Simulation summary

PET-MAD-S 1.6 (machine-learned potential) predicts that NbHfSiGe (space group Pmmm) has a formation energy of -0.3 eV per atom.
RPBE gives TaNbO5 (space group Pmn21) (remark: doubtful: it includes the strain energy of another functional's geometry) a formation energy of -2.6 eV per atom.
PET-OMat-S (machine-learned potential) gives PdNiSi2 (space group Pmc21) a formation energy of -0.5 eV per atom.
DFT-PBEsol gives ordered AlP0.375As0.625 (space group P2) a formation energy of -0.5 eV per atom.
DFT-r2SCAN gives Zr4HfS10 (space group Immm) a formation energy of -1.5 eV per atom.
PET-OMAD-S (machine-learned potential) predicts that ordered In0.5Ga0.5As0.5Sb0.5 (space group Pmm2) has a formation energy of -0.1 eV per atom.
DFT-PBE predicts that Co2AgInAs7 (space group P21/m) has a formation energy of 0.1 eV per atom.
DFT-PBEsol predicts that Mn3PtRu2Sb3 (space group P3m1) has a formation energy of 0.0 eV per atom.
DFT (LDA) predicts that WZrS4 (space group P-6m2) has a formation energy of -1.2 eV per atom.
PET-MAD-S 1.6 (machine-learned potential) gives Na4BaS2Br2 (space group P4/mmm) a formation energy of -1.7 eV per atom.
MACE-MPA-0+D3(BJ) (machine-learned potential) gives ZrSiO4 (space group P4/nbm) a formation energy of -3.2 eV per atom. As measured, ZrSiO4 (tetragonal, I41/amd) has a formation enthalpy of -1990 kJ/mol.
RPBE gives Pt3Ni3P2 (space group P-4m2) a formation energy of -0.1 eV per atom.
WC predicts that Cu2CoSnS4 (space group Fmm2) has a formation energy of -0.3 eV per atom.
DFT-PBEsol predicts that Hf3SnO8 (space group Amm2) (remark: doubtful: it includes the strain energy of another functional's geometry) has a formation energy of -3.0 eV per atom.
DFT-PBE gives PbTi2SnO6 (space group P4/mmm) a formation energy of -2.3 eV per atom.
PBE+U gives KCrF4 (space group Fd-3m) a formation energy of -2.7 eV per atom.
MACE-MPA-0 (machine-learned potential) gives W2MoSi6 (space group I4/mmm) a formation energy of -0.4 eV per atom.
TPSS predicts that TaAsO (space group P21/c) (remark: doubtful: it includes the strain energy of another functional's geometry) has a formation energy of -1.2 eV per atom.
MACE-MPA-0 (machine-learned potential) predicts that AlIn3SbAs3 (space group R3m) has a formation energy of -0.2 eV per atom.
rev-vdW-DF2 gives PbZnTe2 (space group P-6m2) a formation energy of -0.2 eV per atom.
SCAN predicts that LuCo2GeSi (space group I4mm) (remark: doubtful: it includes the strain energy of another functional's geometry) has a formation energy of -0.7 eV per atom.
SevenNet-0 (machine-learned potential) gives ScBN2 (space group Pmmn) (remark: doubtful: it includes the strain energy of another functional's geometry) a formation energy of -0.9 eV per atom.
DFT-PBE gives wurtzite Si0.5Ge0.5 a formation energy of 0.0 eV per atom.
PW91 gives LuAlO3 (space group I4/mcm) (remark: doubtful: it includes the strain energy of another functional's geometry) a formation energy of -3.3 eV per atom.